{"formula": "cubic V3Si", "case": "+0.75% shear deformation between [110] and [001]", "xc": "r2SCAN", "mean distance to the nearest neighbour [Å]": 2.410, "shortest distance from Si to its first shell of neighbours [Å]": 2.617, "longest distance from Si to its first shell of neighbours [Å]": 2.618}
{"formula": "Se2 W1", "sg": "P-6m2, hexagonal", "case": "+1.8% shear deformation between [11-20] and [1-100]", "xc": "r²SCAN+rVV10", "mean distance to the nearest neighbour [Å]": 2.527, "shortest distance from Se to its first shell of neighbours [Å]": 2.527, "longest distance from Se to its first shell of neighbours [Å]": 2.541}